When an O atom (bonded to 1 In, 1 Ga and 1 Zn; 3.71 Å from the defect) at interstitial H (charge -1; as a hydroxyl; nearest metals Zn at 2.4 Å, Ga at 2.5 Å, In at 2.6 Å, In at 2.7 Å and Zn at 3.0 Å) in melt-quenched amorphous InGaZnO4 (quench rate 3 K/ps) is calculated with DFT (r2SCAN) (remark: not checked against measurements; a learned potential made the glass; it may ionize in a larger cell; metals trap two of the electrons, and in HSE06 such forms are almost never as stable as charge +1; includes a lasting rearrangement of the glass; without the cell's charged background, about 0.2 eV higher per unit of positive charge; with the core hole its sign may differ), the initial-state O 1s binding-energy shift (relative to its element's mean in the defect-free film) is -0.25 eV and the initial-state O 1s binding-energy shift (relative to the same atom without the defect) is 0.28 eV.
When Cr on Ti's site in cubic SrTiO3 (Pm-3m) is calculated with hybrid DFT (HSE06) (remark: this method missed its lab check on levels), the emission width at 300 K (electron capture at charge 0) is 0.73 eV.
When the aqueous equilibrium [Mn(H2O)6]²⁺ + C6H5O7³⁻ ⇌ [Mn(C6H5O7)(H2O)4]⁻ + 2 H2O (ligand, in any protonation state: citrate) is calculated with LC-ωPBE-D3(BJ)/SMD//B3LYP-D4 with no outer waters (remark: the same calculation in ωB97M-V/SMD missed its lab check; the method's mean absolute error on like measurements is 8.8 log units), the log10 of the binding constant at 25 °C is 14.8.
When a Ti atom (bonded to 4 O) of gaseous tetrakis(tert-butoxo)titanium (Ti(OtBu)4) (isolated molecule) is calculated with PBEsol ΔSCF on r2SCAN+rVV10 geometries (remark: less sure for a transition metal in a compound), the core-level Ti 2p3/2 binding-energy shift (relative to Ti bonded to 4 Cl in gaseous TiCl4) is -2.71 eV.
When the etch step (*Si)2(*SiF)SiF + HF(g) → (*Si)2SiF2 + *SiHF (HF breaking the Si-Si dimer bond; doped with P; P in place of a subsurface Si, two bonds from the site) on Si(100)-(2×1), with one F on each dimer atom (1.18 nm² cell) is calculated with transition-state theory on rev-vdW-DF2//r2SCAN+rVV10 (remark: r2SCAN+rVV10 missed its lab check on barriers; a state is metallic, and so sensitive to the k-mesh; for very heavy doping, and the dopant's effect is uncertain by about 0.1 eV), the log10 of the rate of crossing the barrier in s⁻¹ (from the gas at 1 Torr, per free site, 25 °C) is -14.7, the log10 of the rate of crossing the barrier in s⁻¹ (from the gas at 1 Torr, per free site, 250 °C) is -7.0, the log10 of the rate of crossing the barrier in s⁻¹ (from the gas at 1 Torr, per free site, 600 °C) is -2.8, the log10 of the rate constant of crossing the barrier in s⁻¹ (from the adsorbed state, 25 °C) is -10.7, the log10 of the rate constant of crossing the barrier in s⁻¹ (from the adsorbed state, 250 °C) is -0.8 and the log10 of the rate constant of crossing the barrier in s⁻¹ (from the adsorbed state, 600 °C) is 4.5.
We ran rev-vdW-DF2 with spin-orbit coupling on a 3-layer stack of H-MoTe2 in AbA BcB AbA stacking (stacking sequence read from the bottom up, capital letters denote anions) (remark: not checked against measurements) and found that its mean electrostatic potential at layer 2's atoms minus layer 1's (from the bottom) is -45.1 mV and its mean electrostatic potential at layer 3's atoms minus layer 2's (from the bottom) is 45.1 mV.
We ran CCSD(T)//ωB97X-D3(BJ) on the EI fragmentation Nb(NH2)4 + e⁻ → [NH2]⁺ + Nb(NH2)3 + 2e⁻ (gas phase) (remark: not checked against measurements) and found that its thermochemical threshold energy at 0 K is 15.10 eV.
We ran r2SCAN+rVV10//rev-vdW-DF2 on SiF2N(CH3)2 on the Ni/Si-terminated NiSi(010) surface (b < a < c setting) (remark: the same calculation in rev-vdW-DF2 missed its lab check) and found that its formation energy (against CH4(g), NH3(g), SiH4(g), HF(g) and H2(g)) is -2.90 eV.
We ran RPBE on r2SCAN geometries on dissolved Mo in cubic RuTi (No. 221) (chemical-potential range limited by precipitation of the pure elements or by vacancies forming spontaneously, without other compounds as competing phases) (remark: the same calculation in r2SCAN missed its lab check) and found that its equilibrium activation energy of diffusion by Ti vacancies, from its most stable site (Ru-rich) is 4.66 eV and its equilibrium activation energy of diffusion by Ti vacancies, from its most stable site (Ti-rich) is 8.59 eV.
We ran transition-state theory on HSE06-D3(BJ)//r2SCAN+rVV10 with a ωB97M-V cluster correction on the reaction SbH3(g) → SbH2* + H* (dissociative adsorption) at the two atoms of one dimer (bare Ge and bare Ge) on Si(001)-(2×1):H surface, apart from the reacting sites (A = 2.36 nm² per surface cell) (remark: r2SCAN+rVV10 missed its lab check on barriers) and found that its log10 of the rate constant of crossing the barrier in s⁻¹ (from the adsorbed state, 800 °C) is 8.8 and its log10 of the rate constant of crossing the barrier in s⁻¹ (from the adsorbed state, 1000 °C) is 9.3.
When Mn on Ru's site at the coherent twin boundary on (10-12) in hexagonal Ru (No. 194) is calculated with RPBE on r2SCAN geometries (remark: not checked against measurements; this method finds another magnetic state), the segregation energy (on the tighter site in the fault plane, negative if bound) is -0.391 eV.
We ran r2SCAN+rVV10 on pseudomorphic V on Al(100) (2 monolayers) and found that its work function is 3.68 eV, its shortest distance from the first layer to substrate Al is 2.71 Å, its magnitude of the top layer's Hirshfeld spin moment per atom is 1.96 μB and its top layer's d-band centre relative to the Fermi level is 0.60 eV.
When Cr on Hf's site in HfO2 (P42/nmc) is calculated with DD-RSH-CAM (remark: this method missed its lab check on levels), the zero phonon line (hole capture at charge -2) is 4.66 eV, the relaxation energy (hole capture at charge -2) is 1.90 eV, the mean phonon energy (hole capture at charge -2) is 51 meV, the lower bound on the Huang Rhys factor (hole capture at charge -2) is 37.3, the classical barrier to nonradiative capture (hole capture at charge -2) is 1.00 eV and the emission peak if radiative (hole capture at charge -2) is 2.76 eV.
We ran DFT (r2SCAN) on an In atom (bonded to 5 O; 3.12 Å from the defect) at interstitial H (charge +1; as a hydroxyl; nearest metals In at 2.6 Å, In at 2.6 Å, Ga at 2.7 Å, In at 3.1 Å and Zn at 3.2 Å) in amorphous In-Ga-Zn oxide (In:Ga:Zn = 10:1:1) (remark: not checked against measurements; a learned potential made the glass; without the cell's charged background, about 0.2 eV higher per unit of positive charge; with the core hole its sign may differ) and found that its initial-state In 1s binding-energy shift (relative to its element's mean in the defect-free film) is -0.14 eV and its initial-state In 1s binding-energy shift (relative to the same atom without the defect) is 0.08 eV.
We ran CCSD(T)//PBE0-D3(BJ) on the gas-phase reaction VCl3(NMe2) → VCl3 + NMe2 (remark: not checked against measurements; the program warned about an electronic state) and found that its bond dissociation enthalpy at 298 K is 309.6 kJ/mol.
When simple cubic Sb (cell and coordinates from the r²SCAN meta-GGA) is calculated with HSE06 + Boltzmann transport with a constant mean free path (remark: not checked against measurements; without dispersion, so weakly bound layers or chains may lie too far apart; the lattice has imaginary phonons at 295 K in one or more functionals), the transverse orbital magnetoresistance Δρ/ρ (averaged over three axes, with field times mean free path at 100 T nm) is 0.93 %, the transverse orbital magnetoresistance Δρ/ρ (averaged over three axes, with field times mean free path at 1000 T nm) is 24 %, the longitudinal orbital magnetoresistance Δρ/ρ (averaged over three axes, with field times mean free path at 100 T nm) is 0.17 % and the longitudinal orbital magnetoresistance Δρ/ρ (averaged over three axes, with field times mean free path at 1000 T nm) is 4.2 %.